Simulation summary

Al4GeS7 (space group Pmn21)
functional: DFT (r2SCAN)
bulk modulus: 26 GPa

Mg30ZnNiO32 (space group P4/mmm)
functional: r2SCAN+U
bulk modulus: 169 GPa

La4Cu3Bi8 (space group P-4m2)
functional: DFT (r2SCAN)
bulk modulus: 60 GPa

ZrNbP (space group Pnma)
functional: DFT (r2SCAN)
bulk modulus: 180 GPa

Sc2SnSb (space group Cmcm)
functional: DFT (r2SCAN)
bulk modulus: 71 GPa

Ca2MgIr2 (space group Immm)
functional: DFT (r2SCAN)
bulk modulus: 81 GPa

Zr5AgSb3 (space group P63/mcm)
functional: DFT (r2SCAN)
bulk modulus: 121 GPa

Zn3Se2S (space group Cc)
functional: DFT (r2SCAN)
bulk modulus: 69 GPa

BiZrO4 (space group P2/c)
functional: DFT (r2SCAN)
bulk modulus: 142 GPa

Y2SnSe (space group I41/amd)
functional: r2SCAN+rVV10
bulk modulus: 68 GPa

Sc7Pt2Te2 (space group Imm2)
functional: r2SCAN+rVV10
bulk modulus: 86 GPa

PrNdSb4 (space group C2/m)
functional: DFT-LDA
bulk modulus: 68 GPa

YCdTl (space group P-62m), nonmagnetic calculation
functional: DFT (r2SCAN)
bulk modulus: 67 GPa

Ti3Sn7O20 (space group Cmmm)
functional: r2SCAN+rVV10
bulk modulus: 221 GPa

LiNbO3-type ZnTiO3 (space group R3c)
functional: r2SCAN+U
bulk modulus: 198 GPa

CaHf(AsO4)2 (space group C2/m)
functional: r2SCAN+rVV10
bulk modulus: 65 GPa

cubic perovskite calcium titanium oxide
functional: DFT (r2SCAN)
bulk modulus: 195 GPa
observed: CaTiO3 (Pnma): bulk modulus 176 GPa

Pt3In7 (space group Im-3m)
functional: DFT (PBEsol)
bulk modulus: 105 GPa

V2O3(SeO4)2 (space group C2/c)
functional: r2SCAN+rVV10
bulk modulus: 46 GPa

Sc3Si5 (space group P-62m)
functional: DFT (r2SCAN)
bulk modulus: 102 GPa

Cu2GaBS4 (space group I-4)
functional: r2SCAN+rVV10
bulk modulus: 105 GPa

LaVN3 (space group P1)
functional: DFT (r2SCAN)
bulk modulus: 130 GPa

Mg2NbN3 (space group P21/c)
functional: DFT (r2SCAN)
bulk modulus: 169 GPa

Sc5Se4S (space group I4/m)
functional: DFT (r2SCAN)
bulk modulus: 86 GPa

K3SiF7 (space group P4/mbm)
functional: r2SCAN+rVV10
bulk modulus: 40 GPa

ordered ZnSe0.5S0.5 (space group R3m)
functional: DFT (r2SCAN)
bulk modulus: 71 GPa

ScTi (space group Pbcm)
functional: DFT (r2SCAN)
bulk modulus: 67 GPa

BaMgBiF (space group P4/nmm)
functional: r2SCAN+rVV10
bulk modulus: 42 GPa

Ag2AlBSe4 (space group I-4)
functional: DFT (r2SCAN)
bulk modulus: 68 GPa

Cd4OF6 (space group P42/nmc)
functional: DFT (r2SCAN)
bulk modulus: 106 GPa

Ca3PbSe4 (space group Pmmm)
functional: DFT (r2SCAN)
bulk modulus: 52 GPa

Zr8O3N (space group C2/m)
functional: DFT (r2SCAN)
bulk modulus: 171 GPa